DFT results

polar orthorhombic HfO2 with Ti substituting for 6.25% of the cations ((111) film, biaxial strain ε = -3%, one quasi-random cation arrangement in a Hf30Ti2O64 cell) was studied in r2SCAN+rVV10, where its average Z*_Born(Ti) equals 5.15 e, its average Z*_Born(Hf) equals 5.23 e and its average Z*_Born(O) equals -2.61 e.